Calculated properties

* tetragonal MgZn$_{4}$O$_{5}$ (I-4m2, no. 119): DFT-PBEsol bulk modulus 139 GPa
* tetragonal VFe$_{4}$ (I4/mmm, no. 139): DFT-PBEsol (remark: doubtful) transverse speed of sound in a polycrystal 3.505 km/s, elastic Debye temperature 520.2 K
* B2 CoGa (Pm-3m): WC density of states within about 0.2 eV of the Fermi level 0.712 states/eV per atom, mean Fermi velocity 2.643 10⁵ m/s
* tetragonal CuHg$_{2}$AlSe$_{4}$ (I-4, no. 82): GW (G0W0@HSE06) calculated band gap 0.65 eV
* tetragonal LuCo$_{2}$BGe (I4mm, no. 107): DFT-HSE06 calculated band gap 0.00 eV
* MgZr3N (Pm-3m): LAK density of states within about 0.2 eV of the Fermi level 0.464 states/eV per atom
* tetragonal RhNi$_{2}$Zn$_{3}$ (P4/mmm, no. 123): r2SCAN+rVV10 density of states within about 0.2 eV of the Fermi level 0.328 states/eV per atom
* monoclinic Nb$_{2}$V$_{2}$CN$_{3}$ (P2/m, no. 10): DFT-PBEsol (remark: without LO-TO splitting) top optical phonon 772 cm⁻¹